DFT results

1. HfS2/CuInP2Se6 heterostructure (monolayer on polar monolayer), √3×√3 on 1×1 cells, relative rotation 30°, lattice mismatch taken up by the polar layer, on switching its dipole from away from HfS2 to toward it: optB86b-vdW (remark: not checked against measurements; rough, as the gap is nearly or fully closed) change in electrostatic potential difference (top vacuum minus bottom vacuum) 0.580 V, Δ[E_VBM(HfS2) − E_VBM(polar layer)] -0.244 eV, Δ[E_CBM(HfS2) − E_CBM(polar layer)] -0.258 eV, change in the atom-averaged electrostatic potential difference V(HfS2) − V(polar layer) 0.262 V